1. isolated neutral Ca–Zn atom pair, lowest electronic state found, interaction energy divided by the bare nuclear Coulomb repulsion: scalar-relativistic r2SCAN (remark: not checked against measurements) screening function (1.1 Å apart) 0.00727, screening function (1.2 Å apart) 0.00529, screening function (1.3 Å apart) 0.00388, screening function (1.4 Å apart) 0.00290, screening function (1.5 Å apart) 0.00221, screening function (1.6 Å apart) 0.00172